With PBEsol on HSE06 geometries, we obtain for a Hf_{Al}-Si_{Al} pair in wurtzite AlN (charge -1, spin 1/2, about Cs symmetry, nucleus: N with 1 Si at 1.85 Å, 3 Al at 1.86 to 1.93 Å and 1 Hf at 2.93 Å, 2.93 Å from the atom with the most spin) an isotropic ¹⁴N hyperfine coupling a of 0.89 MHz, an axial ¹⁴N hyperfine coupling b (A∥ = a + 2b) of 1.31 MHz, a quadrupole coupling eQVzz/h of ¹⁴N of 0.66 MHz and a net spin on the atom (in its Voronoi cell) of 0.040 electrons.
Calculations on the reaction Co(tmeda)Cl2* → CoCl2* + tmeda* on Si-terminated CoSi2(111) (tmeda: tetramethylethylenediamine) with harmonic transition-state theory on rev-vdW-DF2 (remark: this method missed its lab check on barriers) yield a log10 of the forward rate constant in s⁻¹ (200 °C) of 6.6.
Calculations on Si3H8* → SiH3SiH2SiH2* + H* on Cl-precovered, Si-terminated NbSi2(10-12) (9.1 Cl/nm²) (periodic surface cell of 1.53 square nanometres) with harmonic transition-state theory on r²SCAN+rVV10//rev-vdW-DF2 (remark: the same calculation in rev-vdW-DF2 missed its lab check on clean surfaces' barriers; the layer has a lower arrangement that the search missed; the surface itself rearranges; the layer rearranges into a higher form than its reference, and a lower one may exist; the search may have missed a lower arrangement of the layer; may include a further rebuilding of the surface; the barrier may be far too high, as the top wasn't joined to the reactant; getting through the layer probably has a higher barrier; no saddle, as the path falls straight to the products; further bonds break past the saddle) yield a log10 of the reaction probability per collision from the gas (300 °C, if the layer doesn't block it) of -8.3.
With DFT (PBEsol), we obtain for N diffusion along the coincidence interface of Cu(111) with N-terminated wurtzite AlN(000-1) (matched at 13:9 surface cells, rotated by 13.9°, AlN strained by -2.2% and -2.2%) (remark: the same calculation in r2SCAN missed its lab check; an idealized interface; the cell's two interfaces act on each other across the thin layer) an activation energy including any defect formation (along [-101]) of 0.60 eV, an activation energy including any defect formation (along [1-21]) of 0.60 eV, an activation energy in the easiest direction minus the bulk's of -0.48 eV and an activation energy in the easiest direction minus the bulk's, plus the segregation energy of -1.04 eV.
With G0W0@ωB97X-D3(BJ)//ωB97X-D3(BJ), we obtain for gaseous RhBr(CO)3 (name: bromotricarbonylrhodium) (remark: not checked against measurements) a binding energy of occupied level 1 (counted from the highest, with levels of like energy grouped) of 9.1 eV, a binding energy of occupied level 2 (counted from the highest, with levels of like energy grouped) of 9.2 eV, a binding energy of occupied level 3 (counted from the highest, with levels of like energy grouped) of 9.4 eV, a binding energy of occupied level 4 (counted from the highest, with levels of like energy grouped) of 10.4 eV, a binding energy of occupied level 5 (counted from the highest, with levels of like energy grouped) of 10.8 eV and a binding energy of occupied level 6 (counted from the highest, with levels of like energy grouped) of 11.0 eV.
With r²SCAN+rVV10, we obtain for the reaction O-H* + O-Ta(NtBu)(NEt2)2* → (O)2Ta(NtBu)(NEt2)* + HNEt2 (later ligand exchange; following O-H* + Ta(NtBu)(NEt2)3 → O-Ta(NtBu)(NEt2)2* + HNEt2; the grafted Ta is bonded to one O and two OH of the surface) on α-Al2O3(0001) bearing 15.3 bridging OH per nm² (hydroxylated) (computational cell spanning 1.37 nm^2) a theoretical gap of the thin slab with its surface states (before the step) of 3.72 eV, a theoretical gap of the thin slab with its surface states (at the transition state) of 3.95 eV and a theoretical gap of the thin slab with its surface states (after the step, with any gaseous product gone) of 3.66 eV.
With PW6B95-D3(BJ)//ωB97X-D3(BJ), we obtain for CrO2Cl2 + SiH2Cl2 → CrH(O)2Cl + SiHCl3 (gas-phase ligand exchange) (remark: not checked against measurements) an activation enthalpy at 298 K (from separated reactants, singlet path) of 94.0 kJ/mol.
With r²SCAN+rVV10//rev-vdW-DF2, we obtain for CuCl* on Al/Cu-terminated η2-CuAl(001), Miller indices in the b < c < a setting (remark: the same calculation in rev-vdW-DF2 missed its lab check on binding energies) a harmonic free energy of adsorption at 10 Pa (200 °C) of -2.67 eV, a harmonic free energy of adsorption at 10 Pa (300 °C) of -2.43 eV and a harmonic free energy of adsorption at 10 Pa (400 °C) of -2.19 eV.